DFT results

r²SCAN+rVV10 shifted to the HSE06 gap gives ordered AuBr₀.₇₅Cl₀.₂₅ (Cmm2) a calculated onset above band gap of 0.48 eV, an onset of direct absorption at 10 per μm of 3.53 eV, a direct absorption at 589 nm of 0.00 per μm and an efficiency of an ideal solar cell 0.5 μm thick by direct absorption of 5.2 %.
r²SCAN+rVV10 shifted to the HSE06 gap predicts that Na2InNpCl8 (P-1) has a refractive index at 589 nm (at 32° from a) of 1.73, a refractive index at 589 nm (at 40° from b) of 1.79 and a refractive index at 589 nm (at 21° from c) of 1.84.
r2SCAN gives sodium orthoniobate (P2/c) a field gradient Vzz (Nb) of -2.50 ×10²¹ V/m², a field gradient's asymmetry (Nb) of 0.76, a quadrupole coupling size (Nb) of 19.4 MHz and a highest NQR line (Nb) of 3.07 MHz.
r²SCAN+rVV10 gives CH₄N₈O₄ (Pc) an electron density of states mass of 7.0 m_e, an effective density of conduction states at 300 K of 4.6e+20 per cm³, a distance to the next conduction band of 0.00 eV, a hole mass of 15 m_e, a hole density of states mass of 12 m_e and an effective density of valence states at 300 K of 1e+21 per cm³.
r2SCAN gives CeHgF6 (Fm-3m) a mean Bader basin volume (Ce) of 16.0 Å³, a mean Bader basin volume (Hg) of 18.4 Å³ and a mean Bader basin volume (F) of 17.4 Å³.
r²SCAN+U predicts that CuMg₂O₃ (Immm) has an electrons per atom (filled shells, Cu 3d) of 9.2, a band centre from the valence band top (filled shells, Cu 3d) of -3.93 eV, an electrons per atom (filled shells, O 2p) of 5.4 and a band centre from the valence band top (filled shells, O 2p) of -3.06 eV.
r²SCAN+rVV10 gives LiBaYCl6 (P-31c) an energy above hull of 51 meV/atom, a cohesive energy of 4.43 eV/atom and a density of 2.87 g/cm³.
r2SCAN gives MgMnMo₂N₄ (P2/c) a distance to the next valence band of its spin of 0.37 eV.
r2SCAN predicts that Sr₂PtZn₃Ge₄ (P-4m2) has a width of hyperbolic range of 0.00 eV and a mean interband ε2 from 800 to 2500 nm of 37.
r²SCAN+rVV10 predicts that Cd2P2Se6 (C2/m) has a formation energy of -0.41 eV per atom.
HSE06 predicts that Li₃Cu₄CrO₈ (C2/m) has a calculated band gap of 0.00 eV.
r2SCAN predicts that SrPdGaGe₂ (I-4m2) has a nearest neighbours (Ge–Ge) of 2.57 Å, a nearest neighbours (Ga–Ge) of 2.58 Å, a nearest neighbours (Pd–Ge) of 2.58 Å and a nearest neighbours (Sr–Ge) of 3.32 Å.
r2SCAN gives ZnInGa5 (P4/mmm) a mean Bader basin volume (Zn) of 16.0 Å³, a mean Bader basin volume (In) of 20.9 Å³ and a mean Bader basin volume (Ga) of 19.5 Å³.
HSE06 gives tantalum triselenide (Pmmn) a calculated band gap of 0.00 eV. Measurements on TaSe3 (P21/m) find a band gap of 0 eV (a metal, no gap).
HSE06 gives NaLa2PaO6 (R3) a calculated least direct gap of 5.42 eV, a calculated band gap with spin-orbit coupling of 5.16 eV and a calculated least direct gap with spin-orbit coupling of 5.19 eV.
r2SCAN gives TaNi₁₄Cu (P4/mmm) a magnetic moment of 0.46 μB per atom.
r²SCAN+U predicts that LiFeSe₄O₁₀ (Pnc2) has an electron density of states mass of 20 m_e, an effective density of conduction states at 300 K of 2.3e+21 per cm³, a distance to the next conduction band of its spin of 0.00 eV, a hole mass of 1.4 m_e, a hole density of states mass of 1.9 m_e and an effective density of valence states at 300 K of 6.7e+19 per cm³.
r²SCAN+rVV10 predicts that La2YAs3 (I4/mmm) has a permittivity at 633 nm (ε1) of 8.5 and a permittivity at 633 nm (ε2) of 8.9.
r2SCAN predicts that Sr₂Cu₄GeP₃ (P-4m2) has a unscreened plasma energy of free electrons of 2.87 eV, a least unscreened plasma energy over polarisations of 2.00 eV, a lowest plasmon of 15.02 eV, a sunlight absorbed by an opaque piece of 50 %, a daylight through a 10 nm film of 56 % and a width of hyperbolic range of 0.05 eV.
r²SCAN+U predicts that LiCe2Cl6 (P21/c) has a volume of 24.6 Å³ per atom.
r2SCAN predicts that HfTiMoAl (P4mm) has a mean Bader basin volume (Hf) of 16.0 Å³, a mean Bader basin volume (Ti) of 11.5 Å³, a mean Bader basin volume (Mo) of 22.1 Å³ and a mean Bader basin volume (Al) of 19.9 Å³.
r2SCAN gives BiHfZrO6 (Cmm2) a mean Bader charge (Bi) of 2.34 e, a mean Bader charge (Hf) of 2.74 e, a mean Bader charge (Zr) of 2.70 e and a mean Bader charge (O) of -1.30 e.
r2SCAN gives Lu₂Ru₃Si₅ (P4/mnc) a colour CIELAB (L*) of 74, a colour CIELAB (a*) of 1, a colour CIELAB (b*) of 0.00 and a colour CIELAB (C*) of 1.
r²SCAN+rVV10 gives ThS3 (P21/m) an electron effective mass of 0.89 electron masses.
r2SCAN gives Sc₃Ni₂Ga (P4/mmm) a mean interband ε2 from 800 to 2500 nm of 23.
r2SCAN gives Y2AsSe (P4/mmm) (remark: metallic, and in good metals electrons carry most of the heat) a bulk over shear modulus of 1.54, a longitudinal sound speed of 5.26 km/s, a transverse sound speed of 3.11 km/s, a mean sound speed of 3.44 km/s, a Debye temperature of 354 K and a minimum lattice thermal conductivity of 0.76 W/(m K).
r²SCAN+rVV10 predicts that C₁₃H₁₅Cl₂NO₃Ru (P-1) has a quadrupole coupling size (Ru) of 94.6 MHz and a highest NQR line (Ru) of 27.5 MHz.
r2SCAN predicts that ZrRhPtIn (I-4m2) has a permittivity at 633 nm (ε1) of 13 and a permittivity at 633 nm (ε2) of 26.
r²SCAN+rVV10 shifted to the HSE06 gap gives SnP₂Se₆ (R3) a refractive index at 589 nm (across c) of 3.55 and a refractive index at 589 nm (along c) of 3.09.
r2SCAN gives Ag₇Nb(SO₄)₆ (R-3) a quadrupole coupling size (S) of 9.03 MHz and a highest NQR line (S) of 4.54 MHz.
r²SCAN+rVV10 gives C₁₀H₂₂Cl₂CuN₂O₈S₂ (P-1) an energy above hull of 531 meV/atom, a cohesive energy of 3.88 eV/atom and a density of 1.93 g/cm³.
r²SCAN+U predicts that Fr₂VOF₄·H₂O (C2/c) has a mean Bader basin volume (Fr) of 38.6 Å³, a mean Bader basin volume (V) of 7.1 Å³, a mean Bader basin volume (O) of 17.0 Å³, a mean Bader basin volume (H) of 1.6 Å³ and a mean Bader basin volume (F) of 15.4 Å³.